DFT results

| crystal | space group | case | theory | remark | Si–S nearest-neighbour bond length for charge +4 [Å] |
|---|---|---|---|---|---|
| Zn$_4$SeS$_3$ | P$\bar{4}$3m | silicon at an interstitial site, ordered alloy | r²SCAN | the guest may have taken a host atom's site | 2.16 |